* tetragonal SrMoO4, oxygen-site hydrogen (HO), 6.25% H-doped: DFT (r2SCAN) (remark: doubtful: differences from other cells or methods may come from unequal k-meshes, smearings or other settings) highest spin moment of any atom 0.448 Bohr magnetons
* Fe2Ni7 [P-62m], neutral iron vacancy (VFe), supercell of 27 atoms: DFT (r2SCAN) DOS near EF (about ±0.4 eV) 0.925 states/eV per atom, spin polarisation near the Fermi level -67.85 %, net magnetic moment of the simulation cell (spin only) 28.88 Bohr magnetons, highest spin moment of any atom 3.240 Bohr magnetons
* TiCoNi4Al4 [Cm]: r2SCAN+rVV10 average volume per atom 11.9 Å3/atom
* Ti2Au3 [P4/nmm]: DFT (PBEsol) DOS near EF (about ±0.2 eV) 0.577 states/eV per atom, spin polarisation near the Fermi level 17.68 %, Hill shear modulus 58.13 GPa, modulus of elasticity (Hill average) 156.6 GPa, C11 197.7 GPa, C12 171.9 GPa
* RuPt7Al8 [Pm-3m]: DFT (PBEsol) average volume per atom 14.1 Å3/atom
* Ca3Sn5 [Cmcm]: DFT (PBEsol) enthalpy of formation -0.59 eV atom⁻¹
* Au14CuGe [Amm2], neutral gold vacancy (VAu) (site 3 of 7), vs. pure elements, 32 atoms/cell: hybrid DFT (HSE06) (remark: doubtful: it includes the strain energy of another functional's geometry) E_f 0.41 eV
* KAs4O6Br [P6/mmm]: hybrid DFT (HSE06) calculated largest Eg near the Fermi energy 4.220 eV, calculated E_LUMO − E_HOMO 4.220 eV
* ordered BaS0.2Se0.8 [Immm], selenium-site chlorine (ClSe) (site 2 of 2), substitution level 1/20: hybrid DFT (HSE06) calculated largest Eg near the Fermi energy 2.838 eV, calculated E_LUMO − E_HOMO 0.000 eV
* HfTiZr2S8 [C2]: LC-ωPBE (remark: doubtful: it includes the strain energy of another functional's geometry) excess enthalpy over a mechanical mixture of C2/c HfZrS4 and C2/c TiZrS4 6.160 meV/atom
* Mg3Sc4Ru [P4/mmm]: DFT (r2SCAN) DOS near EF (about ±0.4 eV) 0.731 states/eV per atom
* NiO [R-3m]: AM05 highest spin moment of any atom 1.220 Bohr magnetons [expt.: ordered moment = 1.8 μB (NaCl type, rhombohedrally distorted, for Ni)]
* LaSeO3F [P2_1/m], (001) slab, 13.4 Å thick: DFT (PBEsol) CBM depth below vacuum 1.55 eV
* GaO [Immm], (010) slab, 6.0 Å thick: HISS ionization potential (IP) 6.18 eV
* HfTaS2Se2 [P-3m1]: r2SCAN+D3(BJ) DOS near EF (about ±0.4 eV) 0.322 states/eV per atom
* SrPtWO6 [P312], neutral F interstitial, 27-atom cell: MGGAC net magnetic moment of the simulation cell (spin only) 1.001 Bohr magnetons, highest spin moment of any atom 0.452 Bohr magnetons